Computed values

According to r²SCAN+rVV10, a surface Co atom (bonded to H and 7 Si; 0.6 Å below the adsorbate-free surface's top heavy atom) beside reacted B2H6 (split into B2H5 (on Co and Si) and H (on Co)) on bare CoSi2(111), ending in a Si-Co-Si trilayer (coverage 0.91 per nm²) (remark: other products may be lower) has a bond length Co-H of 1.59 Å, a shortest bond length Co-Si of 2.25 Å and a longest bond length Co-Si of 2.35 Å.